PBEsol run on defect chalcopyrite zinc selenogallate (space group I-4), (001) biaxial strain, ε∥ = +2%, ε⊥ = 0 finished: static εr = 11.1
PBEsol run on alpha-BiB3O6 (space group C2), -1.6% uniaxial strain along [001] finished: static εr = 8.5 [expt.: unstrained BiB3O6 (α, C2): static permittivity 13.8 (single crystal, 298 K, component eps33, constant stress)]